Computed values

When H_i in amorphous SnO2 (156-atom sample no. 5, Fermi level at the conduction band minimum, against ½H2) is calculated with HSE06 (remark: a learned potential made the glass; the activation energy is too high, to judge by measurements on In-Ga-Zn oxides), the formation plus migration energy for long-range diffusion, from the lowest-energy site, charge state +1 is -0.56 eV.
When interstitial H in amorphous In-Ga-Zn oxide (In:Ga:Zn = 5:1:3) (mean over samples, Fermi level at the conduction band minimum, against ½H2) is calculated with HSE06 (remark: a learned potential made the glass; the activation energy is too high, to judge by measurements), the formation plus migration energy for long-range diffusion, from the lowest-energy site, charge state +1 is -0.07 eV.